PtRhNi in I4mm / r²SCAN / spectral reflectance R(λ) at 450 nm: 70 % / spectral reflectance R(λ) at 550 nm: 73 % / spectral reflectance R(λ) at 633 nm: 73 % / spectral reflectance R(λ) at 650 nm: 73 %
GaTi8Ge2 in C2/m / r²SCAN / mean net atomic charge of Ti from Bader analysis: 0.66 e / mean net atomic charge of Ga from Bader analysis: -1.58 e / mean net atomic charge of Ge from Bader analysis: -1.87 e
PtPd8Nb2 in C2/m / r²SCAN / modulus of rigidity (G): 78.4 GPa / E-modulus: 209 GPa / transverse contraction ratio: 0.33 / density ρ: 12.2 g/cm³ / inverse volume compressibility: 206 GPa / universal anisotropy index A^U: 0.67
PdMgY2O6 in P21/c / r²SCAN / EFG Vzz (Y): -8.21 ×10²¹ V/m² / EFG asymmetry parameter η at the Y site: 0.46 / EFG Vzz (Mg): -0.37 ×10²¹ V/m² / EFG asymmetry parameter η at the Mg site: 0.81 / magnitude of CQ(Mg): 1.79 MHz / highest ν_NQR(Mg): 0.490 MHz
Sn4PtPdLa2 in Pm / r²SCAN / volume: 25.3 Å^3/atom
FeRhIr6 in P4/mmm / r²SCAN / magnetic moment: 0.00 Bohr magnetons per atom
InZn2Ag7Sb2 in Cmmm / r²SCAN / ρλ figure of merit along the worst transport axis: 21.0 ×10⁻¹⁶ Ω m²
C4H21NO6 in P21/m / r2SCAN+rVV10 / EFG Vzz (N): -8.69 ×10²¹ V/m² / EFG asymmetry parameter η at the N site: 0.30 / magnitude of CQ(N): 4.29 MHz / highest ν_NQR(N): 3.54 MHz
Al2Au8Mg in P-1 / r²SCAN / bare plasma frequency ωpl: 5.63 eV / Fermi-surface rms average of vF: 9.94 ×10⁵ m/s / resistivity–mean free path product (ρλ): 16.3 ×10⁻¹⁶ Ω m² / ωp,min: 5.14 eV / ωp,max: 5.90 eV / figure of merit ρλ along the optimal transport axis: 14.7 ×10⁻¹⁶ Ω m²
SrLaPt2 in Amm2 / r²SCAN / electronic density of states N(EF) with SO coupling: 0.54 per eV per atom
InPt2Zr2Sb in I-42d / r2SCAN shifted to the HSE06 gap / refractive index perpendicular to the c axis at 589 nm: 5.30 / refractive index nc at 589 nm: 5.53
Pd5RhZr2 in Pbam / r²SCAN / average interband ε₂ between 800 and 2500 nm: 7.2
Ir3RuFe4 in I4/mmm / r²SCAN / unsigned on-site spin magnetic moment (Fe, w/ SOC): 3.29 μB
InNb3Ti4 in P4/mmm / r²SCAN / per-atom electron population of the occupied In(5p) states: 2.6 / occupied In 5p band center relative to the Fermi level: -2.45 eV
SrBiPuO6 in P-31c / r²SCAN / volume: 16.5 Å^3/atom
Rh3NiLa2Sb4 in P-4m2 / r²SCAN / electronic density of states N(EF) with SO coupling: 0.62 per eV per atom